Simulation summary

[DFT-r2SCAN] Rh2 Ta1 [Cmcm, No. 63]: density = 14.23 g/cm³, mean distance to the nearest neighbour = 2.674 Å, lattice constant a = 3.807 Å, lattice constant b = 12.05 Å, lattice constant c = 3.936 Å, shortest distance from Rh to another atom = 2.637 Å
[DFT-r2SCAN] Au1 Mn1 S4 Zr1 [Imma, No. 74]: density = 5.428 g/cm³, mean distance to the nearest neighbour = 2.439 Å, lattice constant a = 7.461 Å, lattice constant b = 7.577 Å
[DFT-PBEsol] Al4 Ni5 Ru1 [P3m1, No. 156]: density = 6.640 g/cm³, mean distance to the nearest neighbour = 2.481 Å, lattice constant a = 2.671 Å, lattice constant c = 20.34 Å, mean distance from the Al site to its 12 nearest neighbours = 2.680 Å
[DFT-PBEsol] Li2 S1 [P6_3/mmc, No. 194]: density = 1.662 g/cm³, mean distance to the nearest neighbour = 2.289 Å, lattice constant a = 3.877 Å, shortest distance from Li to another atom = 2.227 Å [experiment: Li2 S1 (Fm-3m): density = 1.66 g/cm³ (given as specific gravity)]
[DFT-PBEsol] Bi1 Ca1 Cu1 [F-43m, No. 216]: density = 7.298 g/cm³, mean distance to the nearest neighbour = 2.848 Å, lattice constant a = 6.577 Å, shortest distance from Bi to another atom = 2.848 Å
[DFT-r2SCAN] VCo4Ga3 [Cmcm]: density = 8.825 g/cm³, mean distance to the nearest neighbour = 2.457 Å, lattice constant a = 5.690 Å, lattice constant b = 11.48 Å, lattice constant c = 5.712 Å
[DFT-PBEsol] MoCoPd2 [P4/mmm]: density = 11.25 g/cm³, mean distance to the nearest neighbour = 2.637 Å, lattice constant a = 3.729 Å, lattice constant c = 3.903 Å, mean distance from the Pd site to its 12 nearest neighbours = 2.678 Å
[DFT-r2SCAN] ordered PbZn1.5Hg0.5Te3 [C2/m, No. 12]: density = 7.838 g/cm³, mean distance to the nearest neighbour = 2.906 Å, lattice constant a = 18.59 Å, lattice constant b = 4.301 Å, lattice constant c = 8.658 Å, β of the conventional cell = 105.2 °
[DFT-PBEsol] IrAg7 [Fm-3m]: density = 12.15 g/cm³, mean distance to the nearest neighbour = 2.839 Å, lattice constant a = 8.031 Å, mean distance from the Ag site to its 12 nearest neighbours = 2.839 Å
[DFT-HSE06] Cs2TlI3 [Immm]: density = 4.320 g/cm³, mean distance to the nearest neighbour = 3.713 Å, lattice constant a = 5.339 Å, lattice constant b = 7.611 Å, lattice constant c = 16.10 Å, mean distance from the I site to its 6 nearest neighbours = 3.796 Å
[DFT-r2SCAN] C1 Ge7 [P-43m, No. 215]: density = 5.461 g/cm³, mean distance to the nearest neighbour = 2.232 Å, lattice constant a = 5.409 Å, mean distance from the C site to its 4 nearest neighbours = 2.115 Å
[DFT-PBEsol] ordered Hf0.5Zr0.5Fe2 [F-43m, No. 216], -1% uniaxial strain along [001]: density = 10.03 g/cm³, mean distance to the nearest neighbour = 2.562 Å, shortest distance from Hf to its first shell of neighbours = 2.835 Å, longest distance from Hf to its first shell of neighbours = 2.982 Å, mean transverse strain = 0.357 %
[DFT-r2SCAN] Cs1 I5 Zn2 [C2, No. 5]: density = 4.363 g/cm³, mean distance to the nearest neighbour = 2.771 Å, lattice constant a = 12.81 Å, lattice constant b = 6.282 Å, lattice constant c = 8.646 Å, β of the conventional cell = 100.6 °
[DFT-r2SCAN] NiCu6Ge [P-6m2]: density = 9.074 g/cm³, mean distance to the nearest neighbour = 2.528 Å, lattice constant a = 5.102 Å, lattice constant c = 4.162 Å, mean distance from the Ni site to its 12 nearest neighbours = 2.546 Å
[DFT-r2SCAN] Hf1 Hg2 Pd1 [P4/mmm, No. 123]: density = 14.65 g/cm³, mean distance to the nearest neighbour = 2.925 Å, lattice constant a = 4.137 Å, lattice constant c = 4.544 Å, mean distance from the Hf site to its 12 nearest neighbours = 3.024 Å
[DFT-r2SCAN] Ti5NbRu6 [Immm]: density = 8.868 g/cm³, mean distance to the nearest neighbour = 2.652 Å, lattice constant a = 4.364 Å, lattice constant b = 6.162 Å, lattice constant c = 13.07 Å, mean distance from the Ru site to its 13 nearest neighbours = 2.827 Å
[DFT-r2SCAN] Ag5 Co6 Ta1 [Cmmm, No. 65]: density = 10.29 g/cm³, mean distance to the nearest neighbour = 2.664 Å, lattice constant a = 3.877 Å, lattice constant b = 11.34 Å, lattice constant c = 7.883 Å, mean distance from the Ag site to its first shell of neighbours = 2.809 Å
[DFT-PBEsol] Cu1 Fe1 Ni2 Pt1 [Pm, No. 6], Pm order with 43% unlike pairs: density = 11.97 g/cm³, mean distance to the nearest neighbour = 2.480 Å, lattice constant a = 4.501 Å, lattice constant b = 2.595 Å, lattice constant c = 10.37 Å, β of the conventional cell = 98.41 °
[DFT-r2SCAN] Cd1 Ni2 Ta1 [P4/mmm, No. 123]: density = 11.46 g/cm³, mean distance to the nearest neighbour = 2.622 Å, lattice constant a = 3.104 Å, lattice constant c = 6.174 Å, mean distance from the Cd site to its 8 nearest neighbours = 2.829 Å
[DFT-r2SCAN] Co4 Cu1 Se8 [F-43m, No. 216], +1.2% uniaxial strain along [001]: density = 6.395 g/cm³, mean distance to the nearest neighbour = 2.344 Å, shortest distance from Cu to its first shell of neighbours = 2.339 Å, longest distance from Cu to its first shell of neighbours = 2.339 Å, mean transverse strain = -0.413 %
[DFT-PBEsol] ordered Sn2HgS1.5Te1.5 [Pm, No. 6]: density = 6.555 g/cm³, mean distance to the nearest neighbour = 2.701 Å, lattice constant a = 7.489 Å, lattice constant b = 4.332 Å, lattice constant c = 10.86 Å, β of the conventional cell = 103.0 °
[HSE06+D3] C1 Te2 [Cmce, No. 64]: density = 3.958 g/cm³, mean distance to the nearest neighbour = 1.899 Å, lattice constant a = 7.355 Å, lattice constant b = 6.453 Å, lattice constant c = 9.449 Å, mean distance from the Te site to its first shell of neighbours = 1.899 Å
[DFT-PBEsol] In1 K1 O2 [R-3m, No. 166]: density = 5.342 g/cm³, mean distance to the nearest neighbour = 2.344 Å, lattice constant a = 3.315 Å, lattice constant c = 18.21 Å, mean distance from the In site to its 6 nearest neighbours = 2.228 Å
[DFT-PBEsol] Co5 Mo4 V1 [P4/mmm, No. 123]: density = 9.883 g/cm³, mean distance to the nearest neighbour = 2.569 Å, lattice constant a = 2.607 Å, lattice constant c = 18.04 Å, mean distance from the Mo site to its 12 nearest neighbours = 2.600 Å